Computed values

Compound & Space group & Theory & Nearest-neighbour bond length d(Li–Se) [angstrom] & Nearest-neighbour bond length d(Sb–Se) [angstrom] & Nearest-neighbour bond length d(K–Se) [angstrom] \\
\hline
KLiSb2Se4 & Cmcm & r2SCAN+rVV10 & 2.44 & 2.85 & 3.21 \\